First-principles data

When a free-standing 1.22 nm thick (100) film of PtAl intermetallic [No. 198] (thickness: 10 atomic layers, both terminations: Al/Pt, cut 0.92 Å above the next Al/Pt layer, top-face adsorbate: N (ordered, 4.2 atoms/nm²), T: 300 K, current: in-plane <100> axis of higher conductance) is calculated with PBEsol on rescaled r2SCAN geometries (remark: not checked against measurements), the Sharvin conductance per unit width is 3.77 G₀/nm, the ballistic conductance per unit cross-sectional area is 0.240 ×10¹⁵ S/m², the specific ballistic conductance (G/A) divided by its bulk value is 1.15, the relative conductivity σ/σ_bulk (constant-τ approximation, same τ for both) is 0.912 and the ballistic conductance normalised by that of the bare film for the same transport direction is 0.738.
We ran binary-encounter-Bethe (BEB) theory on G0W0 levels//ωB97X-D3(BJ) on gaseous FeS (name: iron monosulfide) (remark: not checked against measurements) and found that its 10 eV total electron ionisation (EI) cross-section is 0.662 Å², its 12 eV total electron ionisation (EI) cross-section is 1.74 Å², its 15 eV total electron ionisation (EI) cross-section is 3.25 Å², its 20 eV total electron ionisation (EI) cross-section is 5.14 Å², its 30 eV total electron ionisation (EI) cross-section is 7.43 Å² and its 50 eV total electron ionisation (EI) cross-section is 8.92 Å².
We ran HSE06 on a missing oxygen atom near the interface of o-HfO2(100) on a-Al2O3 (distance from interface 2 into o-HfO2: 0.1 Å, site bonded to 1 aluminum and 2 hafnium atoms) (remark: one site in one model) and found that its total spin magnetization in charge state -2 is 0.00 μ_B and its minimum cross-vacancy Al-Hf distance, q = -2 is 3.06 Å.
When a vacancy–N defect pair (V_Al–N_i) in Ni2Al3 intermetallic [No. 164] (V_Al at Wyckoff 2d) is calculated with r2SCAN + defect scattering theory (remark: not checked against measurements; only metastable, as the same atoms are lower as a pair), the orientationally averaged specific residual resistivity (dilute limit) is 38.3 μΩ cm per at.%, the specific residual resistivity along the a axis (dilute limit) is 30.1 μΩ cm per at.% and the c-axis residual resistivity per atomic percent in the dilute limit is 54.6 μΩ cm per at.%.
When the reaction H2 → H* + H* (dissociative adsorption) on bare wurtzite ZnO(10-10) (1.34 nm² cell) is calculated with r2SCAN+rVV10, the saddle-point distance R(H···O) of the bond formed in the reaction is 1.38 Å, the saddle-point distance R(H···Zn) of the bond formed in the reaction is 1.76 Å, the H-H distance at the transition state (a bond that the reaction breaks) is 0.92 Å and the TS imaginary frequency (lower bound) is 603 cm-1.
We ran B3LYP-D4/C-PCM with no outer waters on aqueous [As(C2H4NO2)(OH)3]⁻ (seesaw, singlet, ligand bound by 1 amine N; ligand, in any protonation state: glycinate) and found that its highest harmonic vibrational frequency is 3778 cm-1.
We ran HSE06 on substitutional Rh on the Zr site in monoclinic ZrO2 [No. 14] (charge +1, spin 1, about C1 symmetry, nucleus: O with 1 Rh at 1.82 Å and 2 Zr at 2.37 to 2.43 Å, 1.82 Å from the atom with the most spin) and found that its isotropic ¹⁷O hyperfine constant A_iso is -20.4 MHz, its axial component of the ¹⁷O hyperfine tensor, (A∥ − A_iso)/2 is -22.3 MHz, its ¹⁷O quadrupole coupling constant is 3.52 MHz, its asymmetry of the EFG tensor is 0.87, its integrated spin magnetization in the atom's Voronoi volume is 0.524 electrons and its s-orbital spin population in the atom's PAW sphere is 0.008 electrons.
When ZrO2:In (Pca2₁, 6.25% cation-site substitution, 1.56% of O sites vacant for charge balance) (Zr30In2O63 SQS (one configuration), (111) film strained biaxially by +2%, collective polarization reversal, o-t-o path) is calculated with r2SCAN+rVV10, the volume per cation at the transition state is 34.62 Å3 and the calculated energy gap (at the transition state) is 3.96 eV.
When an O atom (bonded to 3 In; 2.64 Å from the defect) at interstitial H (charge +1; as a hydroxyl; nearest metals Ga at 2.5 Å, In at 2.6 Å, In at 2.9 Å, In at 3.0 Å and In at 3.1 Å) in amorphous InGaO_x (In/Ga = 3/1) is calculated with HSE06 on r2SCAN geometries (remark: such values missed their lab check; a learned potential made the glass), the C_Q(¹⁷O) is 6.70 MHz.
We ran PBEsol ΔSCF on HSE06 geometries on a Si atom (bonded to 3 O at 1.60 to 1.61 Å and 1 F at 1.60 Å; bonded to the added F; 2.6 Å into the amorphous SiO2 from the interface at the Si face (0001) of 4H-SiC) at an O vacancy with added F (charge 0; spin moment 1 μB; 1.0 Å into the amorphous SiO2 from the interface at the Si face (0001) of 4H-SiC) in a stack of SiO2 on the {0001} faces of 4H-SiC (remark: atoms' shifts narrowly missed their lab check; one small model of the interface; the frozen core made Si's shifts 12% too large in test molecules) and found that its initial-state contribution to the Si 2p core-level shift relative to the same atom without the defect is 0.64 eV and its core-hole screening contribution to the Si 2p shift with respect to the same atom in the absence of the defect is 0.02 eV.
We ran harmonic transition-state theory on rev-vdW-DF2 on the dissociation of adsorbed HCOOH into adsorbed COOH and H on CH3-precovered Ru(0001) (5.9 CH3 per nm²) (A = 1.02 nm²) (remark: this method missed its lab check on clean surfaces' barriers) and found that its log10 of the rate constant of the forward reaction in s⁻¹ at 200 °C is 8.9, its log10 of the rate constant of the forward reaction in s⁻¹ at 300 °C is 9.5, its log10 of the rate constant of the forward reaction in s⁻¹ at 400 °C is 9.9 and its lg(k_rev/s⁻¹) at 300 °C, site-normalised, unit coverages is 2.0.
We ran PBEsol on HSE06 geometries on C on O's site next to Ca on Al's site in alpha-Al2O3 [R-3c] (charge -1, spin 1, about C1 symmetry) (remark: such values missed their lab check; not corrected for spin contamination; values under 150 MHz may be the supercell's) and found that its spin-spin contribution to the zero-field splitting D is 19552 MHz and its magnitude of the zero-field splitting parameter E (spin-spin contribution only) is 91 MHz.
When substitutional Ir on the Al site in wurtzite AlN [No. 186] (total magnetic moment 0 μB for q = +2 and 1 μB for q = +1) is calculated with HISS (remark: such values missed their lab check), the vertical optical emission energy, conduction band to defect, charge +2 before capture is 3.88 eV, the vertical defect-to-conduction-band transition energy, initial charge +1 is 5.55 eV, the E_em for hole capture at q = +1 (vertical, if radiative) is 1.07 eV and the vertical optical transition energy for hole ionization at q = +2 is 2.73 eV.
We ran r2SCAN+rVV10 on the band of the torsion of OH bonded to Hf (one mode per cell) at the reacting site after the step Hf-O-H* + AlMe3 → Hf-O-AlMe2* + CH4 (earlier: HfCl4 binds at O-H and loses Cl as HCl, then H2O replaces the grafted group's Cl with OH, releasing HCl (three times)) on α-cristobalite SiO2(101) surface with 4.9 single silanol groups per nm² (simulation cell of 1.6 nm²) (remark: such values missed their lab check in r2SCAN+rVV10; the product may have lower forms; less sure, as it couples to atoms that were held) and found that its harmonic frequency is 373 cm-1 and its harmonic frequency with H replaced by D is 301 cm-1.
We ran RPBE ΔSCF on r2SCAN+rVV10 geometries on a surface Mo atom (bonded to 10 Mo, and to C of the adsorbate; 0.1 Å above the adsorbate-free surface's top heavy atom; one of 2 alike) beside intact adsorbed C2H2 on bare Mo(110) surface (0.89 nm⁻² coverage) and found that its Mo 3d5/2 binding energy (referenced to the Fermi level, calibrated to one measured line) is 227.77 eV and its ΔBE(Mo 3d5/2) vs. the substrate peak is -0.12 eV.
We ran r2SCAN on a Zn atom (bonded to 4 O; 3.83 Å from the defect) at interstitial H (charge -1; as a hydroxyl; nearest metals Zn at 2.3 Å, Zn at 2.4 Å, Ga at 2.7 Å, Zn at 2.9 Å and Ga at 3.0 Å) in amorphous In-Ga-Zn oxide (In:Ga:Zn = 2:1:3) (remark: not checked against measurements; a learned potential made the glass; it may ionize in a larger cell; metals trap two of the electrons, and in HSE06 such forms are almost never as stable as charge +1; without the cell's charged background, about 0.2 eV higher per unit of positive charge; with the core hole its sign may differ) and found that its initial-state ΔBE(Zn 1s) vs. the Zn mean in the defect-free film is 0.29 eV and its change in the atom's initial-state Zn 1s binding energy on introducing the defect is -0.15 eV.
We ran DD-PBE0 on a-Ga-Zn-O (Ga:Zn = 5:1) containing an O_i defect (remark: a learned potential made the glass; not checked against measurements; it may sooner change its charge at most sites; a lower hop is often missed) and found that its standard deviation over sites of the lowest single-hop barrier (charge 0, the O-O bond passes to another pair of O) is 0.25 eV.
We ran r2SCAN + transition-state theory with a kT/h prefactor on O vacancy in the vicinity of the a-SiO2/a-HfO2 interface (1.4 Å into the amorphous SiO2 from interface 2, total charge +1, reaction: H in the O vacancy → the vacancy + H on a nearby anion) (remark: one path at one site in one model; an end point may not be fully relaxed; may include a change elsewhere in the stack; more than one step, with one saddle converged; the reactants have a lower arrangement; not checked against measurements) and found that its log₁₀ of the forward reaction rate (s⁻¹) including zero-point energy at 125 °C is -25.1 and its log₁₀ of the forward reaction rate (s⁻¹) including zero-point energy at 400 °C is -9.3.
When a free-standing (100) film of 6 cation layers cut from polar orthorhombic (Pca21) HfO2 (polar axis c, with 4 H2O taken up on each face per 25 Å² cell) is calculated with LDA on r2SCAN+rVV10 geometries (remark: the same calculation in r2SCAN+rVV10 missed its lab check; the bare film is only metastable), the adsorption energy per H2O relative to the bare film (negative if favorable) is -1.465 eV.
When a vacancy of O in rutile SnO2 [P42/mnm] (net spin 1 μB at charge +1 and 0 μB at charge 0) is calculated with DD-r2SCAN (remark: such values missed their lab check), the E_rel (q = +1, from the q = 0 geometry) is 1.02 eV, the HR factor, q = +1, starting at the q = 0 geometry is 38, the effective mode energy in charge state +1, one-dimensional +1/0 configuration coordinate is 22 meV, the E_rel (q = 0, from the q = +1 geometry) is 0.78 eV, the HR factor, q = 0, starting at the q = +1 geometry is 26 and the effective mode energy in charge state 0, one-dimensional +1/0 configuration coordinate is 22 meV.
We ran r2SCAN+rVV10 on the reaction O-H* + Zr(NMe2)4 → O-Zr(NMe2)3* + HNMe2 (first ligand exchange) on hydroxylated beta-Ga2O3 (010) surface with 5.8 terminal and 5.8 bridging OH groups per square nanometre (surface supercell of 1.37 nm²) (remark: not checked against measurements; a surface atom is also pulled from its site; other bonds change too) and found that its energy of reaction between isolated reactants and isolated products is -1.72 eV and its desorption energy of the gas-phase product is 0.97 eV.
When a Ge–F defect pair (Ge_Si–F_C) in 4H-SiC (4H polytype, charge -1, on the C site with 4 Si at 1.88 to 1.90 Å and the Si site with 4 C at 1.88 to 1.89 Å, atom: Si with 3 C at 1.85 Å and 3 Si at 2.50 to 2.52 Å, 2.5 Å from the defect) is calculated with r2SCAN ΔSCF (remark: such values missed their lab check; the frozen core may make Si's shifts 10 to 20% too large), the Si 2p core-level shift relative to the same site in the perfect crystal is -1.51 eV, the Si 2p core-level binding energy shift relative to the average over Si sites in the perfect crystal is -1.49 eV, the initial-state term of ΔE_B(Si 2p) (defective minus perfect crystal, same site) is -1.05 eV and the screening contribution to the Si 2p binding-energy shift with respect to the corresponding site in the pristine crystal is -0.46 eV.
We ran r2SCAN on P42/nmc tetragonal Hf0.5Zr0.5O2 containing 6.25% tin on the metal sites (in-plane lattice fixed to the polar phase's (111) plane at +2% biaxial strain, most stable orientation of this phase, one Hf15Zr15Sn2O64 special quasirandom structure) (remark: the same calculation in r2SCAN+rVV10 missed its lab check; the tetragonal cell is distorted, and is tetragonal only on average) and found that its mean static dielectric constant at fixed strain is 46.4, its static relative permittivity perpendicular to the film plane, strain held fixed, 4-fold axis inclined about 55° to the normal is 28.8, its minimum principal value of the static relative permittivity tensor at fixed strain is 17.5, its intermediate principal value of the clamped static dielectric tensor is 33.8 and its highest principal static k value at fixed strain is 87.9.
We ran PBEsol on the band of the rock of CH3 bonded to N (mixed with the skeletal bend at N bonded to two C and two La; the 4th highest in wavenumber of 4 such; one mode per cell) at the reacting site after the step SiMe3(NMe2) → SiMe3* + NMe2* on bare hexagonal La2O3(0001) (1.2 nm² cell) (remark: not checked against measurements; the product may have lower forms) and found that its IR intensity per cell from the dynamic dipole normal to the surface is 1.8 km/mol.